Calculated properties

AgHg2GaS2Se2 (Cm) by PBEsol => bulk elastic modulus 49 GPa
KRbCdSiS4 (I222) by MGGAC (remark: doubtful) => hole conductivity effective mass (directional harmonic mean) 2.004 m0
Fe₅CoNi₄ (P4/mmm), Zn_Fe (site 2 of 3), Zn doping level: 10% by PBEsol => lattice parameter along the a axis 2.489 Å, c-axis length 17.50 Å, average bond length at the dopant site (12 nearest neighbors) 2.486 Å, volumetric strain based on volume per atom 0.684 %
Ta₃WRu₂, thin (101)-oriented layer, film thickness ~9 Å, {310}-oriented with respect to the parent cubic axes, Cu in place of the outermost Ru by HSE06 => workfunction 4.59 eV
La₂SbO₂ (101) (I4/mmm), film 11.5 angstroms in thickness by r²SCAN (remark: doubtful: the cells may differ in a second way, such as a distortion that only some of them made, so their differences needn't come from the stated change) => near-Fermi-level density of states (DOS, window half-width ≈ 0.2 eV) 0.100 states/eV per atom
Rh3Pt (Pm-3m), Au substituting for Rh, 1 in 24 by PBEsol => substitution energy 0.61 eV
Ag₂SiTe₃ (Cm), Au_Ag, 1 of 12 replaced by PET-OMAD-S (machine-learned potential) => substitution energy 0.22 eV
HfTiNi₂Ge₄ (P4mm), neutral Tiᵢ, 32-site supercell by r²SCAN => maximum host-atom displacement 0.336 Å
Pt₂AuCu₉ (P4/mmm), neutral Pt_Cu (site 4 of 4), vs. pure elements, 48 atoms/cell by SevenNet-0 (machine-learned potential) => energy of formation -0.23 eV
Fr₂NaRhF₆ (Fm3̄m), S_F, 1 of 18 replaced by HISS (remark: doubtful) => calculated widest gap in the density of states around EF 2.079 eV, net spin magnetization integrated over the cell 1 μ_B, maximum atom-resolved spin moment 0.588 μ_B
Hf4AlC2Se (P-6m2), (11-20) surface, 6.6 Å film by HISS => near-Fermi-level density of states (DOS, window half-width ≈ 0.2 eV) 0.381 states/eV per atom
delafossite CuInO2 (R-3m), Zn substituting for In, 1 in 7 by LDA (remark: doubtful: it includes the strain energy of another functional's geometry) => substitution energy 0.99 eV